Crystal, Space group, System, Functional, "Interatomic distance d_P–P from the defect P, averaged over 3 adjacent P atoms (single-k-point calculation, 64-site supercell) [Å]"
zinc-blende InP, F-43m, "P on In's site next to Se on P's site, charge +1, C3v symmetry", PBEsol at r2SCAN's lattice, 2.282